Crystal & Space group & System & Functional & Remark & Highest zone-center phonon [cm-1] \\
\hline
B2 PdCu & #221 & -1% uniaxial strain parallel to [110] & MACE-MPA-0 (machine-learned potential) & without LO-TO splitting & 200 \\
Mg$_2$ZnTe$_3$ & #119 & - & PBEsol & without LO-TO splitting & 293 \\